First-principles data

Q: What does DD-RSH-CAM give for an interstitial Ag atom in ordered InAs0.25P0.75 (space group P-43m, #215) (chemically ordered alloy) (remark: a lower state may be missing; this method missed its lab check)?
A: The upper limit of the stable charge-state range is 1 e and the q_min (lowest stable charge state) is 0.00 e.

Task: estimate the r2SCAN+rVV10 with HSE06 band edges result for Pb-site Zr in rock-salt PbSe (space group Fm-3m, #225) (remark: a further charge may be stable; this method missed its lab check).
Answer: upper limit of the stable charge-state range 2 e and q_min (lowest stable charge state) 0.00 e

Q: What does DD-RSH-CAM give for Al-site Mn in ordered In0.75Al0.25As (space group P-43m, #215) (chemically ordered alloy) (remark: a further charge may be stable; this method missed its lab check)?
A: The upper limit of the stable charge-state range is 0.00 e and the q_min (lowest stable charge state) is -1 e.

Task: estimate the HSE06 result for B-site Rh in zinc-blende BP (remark: a charge may not be stable).
Answer: upper limit of the stable charge-state range 2 e

Task: estimate the r2SCAN+rVV10 with HSE06 band edges result for Zn-site Fe in ordered Mg0.5Zn0.5Se (space group P-4m2, #115) (chemically ordered alloy) (remark: this method missed its lab check).
Answer: upper limit of the stable charge-state range 1 e and q_min (lowest stable charge state) 0.00 e

Q: What does DD-RSH-CAM give for Zn-site B in ordered Mg0.5Zn0.5O (space group Pmc21, #26) (chemically ordered alloy) (remark: this method missed its lab check)?
A: The upper limit of the stable charge-state range is 1 e and the q_min (lowest stable charge state) is 0.00 e.

Task: estimate the HSE06 result for Sr on Hf's site in HfZrO4 (space group P21) (an ordered alloy) (remark: a further charge may be stable).
Answer: upper limit of the stable charge-state range 0.00 e and q_min (lowest stable charge state) -2 e

Q: What does HSE06 give for Bi-site Be in Aurivillius-phase SrBi2Ta2O9 (space group Cmc21, #36) (remark: a further charge may be stable; not checked against measurements)?
A: The upper limit of the stable charge-state range is 3 e and the q_min (lowest stable charge state) is -1 e.

Task: estimate the DD-RSH-CAM result for an interstitial P atom in ordered Sc0.125Al0.875N (space group Cm, #8) (chemically ordered alloy) (remark: a lower state may be missing; the guest may have taken a host atom's site; this method missed its lab check).
Answer: upper limit of the stable charge-state range 5 e

Q: What does r2SCAN with HSE06 band edges give for C-site Cd in Si2CN4 (space group Aea2, #41) (remark: a further charge may be stable)?
A: The upper limit of the stable charge-state range is 3 e and the q_min (lowest stable charge state) is -2 e.

Q: What does HSE06 give for Ba-site Ca in tetragonal perovskite BaTiO3 (remark: the perfect host is probably unstable at 0 K; the carriers may be the host's own; a charge may not be stable)?
A: The upper limit of the stable charge-state range is 2 e.

Task: estimate the r2SCAN with HSE06 band edges result for W-site Mn in WO3 (space group P21/c, #14) (remark: a further charge may be stable; this method missed its lab check).
Answer: upper limit of the stable charge-state range 1 e